DFT results

formula, functional, remark, log10(k_des/s⁻¹) at 200 °C, log10(k_des/s⁻¹) at 300 °C, log10(k_des/s⁻¹) at 400 °C
AlCl/Rh(111) adsorption system, detailed balance with unit sticking on rev-vdW-DF2, this method missed its lab check on binding energies, -19.0, -13.0, -8.8